First-principles data

crystal; system; method; remark; result
V_O + S near the interface of a-Al2O3 on a-InGaZnO4; 0.2 Å into the a-InGaZnO4 from interface 1; HSE06; one site in one model; "net spin moment (charge state +2) 0.00 μB; length of the S atom's shortest bond, to O (charge state +2) 1.617 Å; intrinsic atomic orbital (IAO) charge of the S atom (charge state +2) 0.17 e"
gaseous CF2Cl; name: chlorodifluoromethyl radical; PBE0-D3(BJ)//ωB97X-D3(BJ); this method's mean absolute error is over its lab check's limit; adiabatic electron affinity 1.80 eV
Y2O3 in non-crystalline form; one H2O molecule, at the minimum-energy site of one simulation cell, centre 2.21 Å from the closest atom of the guest-free glass, closest contact H···O = 1.43 Å; r²SCAN on r²SCAN+rVV10 geometries; "not checked against measurements; a learned potential made the glass; for the intact gas, which may also react with the glass"; solution energy (from the free gas, negative if bound) -0.89 eV
isolated neutral Al–Rb atom pair; different orbitals for different spins, lowest state found; scalar-relativistic r²SCAN; -; "net number of unpaired spins (2.2 Å apart) 2; net number of unpaired spins (2.4 Å apart) 2; net number of unpaired spins (2.6 Å apart) 2; net number of unpaired spins (2.8 Å apart) 2"
bare Ru(0001) versus methylated amorphous SiO2 (a model of SiOCH), with 2.8 Si-CH3 and 1.4 OH per nm²; "initial uptake of tricarbonyl(trimethylenemethane)ruthenium after the inhibitor 1,3-dimethylimidazol-2-ylidene (100 Pa; a full layer wherever it stays), precursor at 10 Pa"; transition-state theory on r²SCAN+rVV10 (no better than guessing on published processes); "this method missed its lab check on sticking probabilities; first steps on ideal surfaces, not a film's selectivity; one patch of a glass that a learned potential made; the slab may have a lower form; this approach missed its lab check on selectivity; uptake on Ru(0001) may be too low; uptake on SiOCH may be too low"; log10 of the uptake rate on Ru(0001) over that on SiOCH (150 °C) -36.3
clean Pt(111) surface versus an a-SiO2 surface with 4.1 OH groups per nm²; "initial uptake of MoCl5 after the inhibitor (dimethylamino)trimethylsilane (100 Pa; a layer with a one-molecule gap in each cell wherever it stays), precursor partial pressure 10 Pa"; transition-state theory on rev-vdW-DF2//r²SCAN+rVV10 (no better than guessing on published processes); "this method missed its lab check on sticking probabilities; first steps on ideal surfaces, not a film's selectivity; one patch of a glass that a learned potential made; the slab has a lower form; this approach missed its lab check on selectivity; uptake on Pt(111) may be too high"; log10 of the uptake rate on Pt(111) over that on SiO2 (250 °C) 8.4
bare (111) face of copper; "tricarbonyl(trimethylenemethane)ruthenium adsorbed on a full inhibitor layer of 1,3-dimethylimidazol-2-ylidene (bound by IMe → C5H7N2* + ½ H2; 3.4 per nm²), less one molecule per cell,, simulation cell cross-section 1.48 nm²"; r²SCAN+rVV10; not checked against measurements; molecular adsorption energy (negative if bound) -0.58 eV
OH-terminated α-Al2O3(0001) with a bridging-OH coverage of 15.3 per nm²; "reaction O-MoF5* + H2O → O-MoF4(OH)* + HF (co-reactant's ligand exchange; following O-H* + MoF6 → O-MoF5* + HF; the grafted Mo is bonded to one O of the surface), periodic surface cell, 1.37 nm²"; transition-state theory on ωB97M-V//r²SCAN+rVV10; "r2SCAN+rVV10 missed its lab check on barriers; the saddle may be that of another motion"; "log10 of the rate constant of crossing the barrier in s⁻¹ (from the adsorbed state, 300 °C) 3.2; log10 of the rate constant of crossing the barrier in s⁻¹ (from the adsorbed state, 400 °C) 4.1"
isolated neutral Ga–Hf atom pair; lowest electronic state found, relative to the separated-atom limit; scalar-relativistic PBE0; "not checked against measurements; lacks spin-orbit coupling, which matters here"; "interaction energy (1 Å apart) 167.0 eV; interaction energy (1.1 Å apart) 105.9 eV; interaction energy (1.2 Å apart) 68.01 eV; interaction energy (1.3 Å apart) 44.02 eV; interaction energy (1.4 Å apart) 28.58 eV; interaction energy (1.5 Å apart) 18.59 eV"
gas-phase dissociative ionization e⁻ + CF3CH2 → CH2=CF2 + F⁺ + 2 e⁻; parent molecule: 2,2,2-trifluoroethyl radical; PBE0-D3(BJ)//ωB97X-D3(BJ); not checked against measurements; thermochemical threshold energy at 0 K 20.12 eV
rearranged form of bare β-Ga2O3(010), after adsorbing 7.3 HCl per nm²; removal of one surface atom as H2O(g), 1.37 nm² cell; HSE06//r²SCAN+rVV10; "not checked against measurements; a rebuilt layer, which a real surface needn't reach; an upper bound"; removal energy (at the easiest site found, with any ligands taken from the surface) 1.07 eV
reaction Mo((CH3)3CN)2(CH3)Cl* → Mo((CH3)3CN)2Cl* + CH3* on Mo(110); -; r²SCAN+rVV10//rev-vdW-DF2; "this method puts whole depositions too far uphill; a ligand is bound by another atom than usual"; reaction energy (each species adsorbed separately) -0.23 eV
amorphous InGaZnO_x (In/Ga/Zn molar ratio 10/1/1); "In atom (with a share of the trapped electrons; neighbours O at 2.13, 2.14, 2.35 and 2.55 Å; nearest metal In at 2.91 Å; 5.1 Å from the defect) at an O vacancy holding one H (charge -1; as H on metal; the missing O was bonded to 4 In; nearest metals In at 2.2 Å, In at 2.2 Å, In at 2.2 Å, In at 2.3 Å and In at 3.6 Å)"; r2SCAN; "a learned potential made the glass; it may ionize in a larger cell; metals trap two of the electrons, and in HSE06 such forms are almost never as stable as charge +1"; gain of s electrons in the atom's sphere (relative to the same atom without the defect) 0.20
w-AlN:Sc with Sc at 25% of cation sites; no applied stress, one SQS realization with cell contents Al36Sc12N48; HSE06; -; "static permittivity perpendicular to c (at fixed strain) 8.88; static permittivity along c (at fixed strain) 11.86"
dissociative electron capture by gaseous GeFCl to give GeF + Cl⁻; -; B2GP-PLYP-D3(BJ)//ωB97X-D3(BJ); not checked against measurements; thermochemical threshold energy at 0 K 0.68 eV
amorphous InGaZnO_x (In/Ga/Zn molar ratio 5/1/3); "O atom (bonded to 1 In and 3 Zn; 2.76 Å from the defect) at an O vacancy (charge +2; the missing O was bonded to 1 In, 1 Ga and 2 Zn; nearest metals Zn at 2.0 Å, Zn at 2.3 Å, In at 2.6 Å, Ga at 2.9 Å and Ga at 3.2 Å)"; HSE06 on r²SCAN geometries; "such values missed their lab check; a learned potential made the glass; includes a lasting rearrangement of the glass"; quadrupole coupling C_Q of ¹⁷O -2.87 MHz